LaBe [P63/mmc, hexagonal] by linear response in PBEsol → electron-phonon coupling constant 0.39
CsHgSb [P63/mmc, hexagonal] by PBEsol → volumetric mass density 6.43 g cm⁻³, N(E_F) 0.04 per eV per atom